r2SCAN+rVV10 run on (20-21) trigonal Mg2PoTe surface [P3m1] (remark: perhaps lowered by a distortion) finished: surface energy γ = 0.5 J/m²
DFT (PBE) run on fluorite-type NbH2 [Fm-3m], (111) surface finished: surface energy γ = 1.1 J/m²
r2SCAN meta-GGA run on Mg2Cu3Si [P63/mmc], (10-10) surface finished: surface energy γ = 1.3 J/m²
r2SCAN meta-GGA run on (111) C15 LaRu2 surface [Fd-3m], another cut finished: surface energy γ = 1.4 J/m²
DFT (PBE) run on (105) tetragonal TlNi2S2 surface [I4/mmm], no spin finished: surface energy γ = 0.2 J/m²
r2SCAN meta-GGA run on (0001) rhombohedral Ba2Sr2Pd11Cd2 surface [R-3m] finished: surface energy γ = 0.3 J/m²
r2SCAN+rVV10 run on (10-11) hexagonal CsRb2BN2 surface [P63/mmc] finished: surface energy γ = 0.4 J/m²
r2SCAN meta-GGA run on (10-10) trigonal CaNiAl4Si2 surface [P-3m1], no spin finished: surface energy γ = 1.2 J/m²
rev-vdW-DF2 run on 2H-CdI2 [P-3m1], (01-12) surface finished: surface energy γ = 0.2 J/m²
DFT (PBE) run on BaPdSi3 [I4mm], (110) surface, another cut finished: surface energy γ = 0.7 J/m²
r2SCAN+rVV10 run on Sr3La5In8 [Pm-3m], (100) surface finished: surface energy γ = 1.0 J/m²
r2SCAN+rVV10 run on (110) cubic Hf3PbB surface [Pm-3m] finished: surface energy γ = 2.2 J/m²
DFT (PBE) run on (111) tetragonal NiCu2Zn surface [P4/mmm], no spin finished: surface energy γ = 1.4 J/m²
r2SCAN+rVV10 run on (331) half-Heusler titanium nickel tin surface, no spin (remark: may be polar) finished: surface energy γ = 2.3 J/m²
rev-vdW-DF2 run on (40-1) monoclinic BaTeI surface [C2/m] finished: surface energy γ = 0.2 J/m²
DFT (PBE) run on (0001) hexagonal CsPt2Cd surface [P63/mmc] finished: surface energy γ = 0.3 J/m²